formula	symmetry	system	theory	position of the strongest Raman peak between 120 and 400 cm⁻¹ (HSE06) [cm-1]	HSE06 differential Raman cross section per unit volume of the most intense peak between 120 and 400 cm⁻¹ [10⁻⁹ per cm and steradian]	total Raman scattering efficiency in the 120–400 cm⁻¹ range (HSE06, LO modes excluded) [10⁻⁹ per cm and steradian]	area of the most intense Raman band in the 120–400 cm⁻¹ range as a percentage of the full-spectrum area (HSE06) [%]	frequency of the highest optical mode at Γ calculated with the HSE06 hybrid functional, neglecting LO–TO splitting [cm-1]
pyrochlore yttrium hafnate	Fd-3m	window: 120 400	HSE	308	132.9	159.9	59	806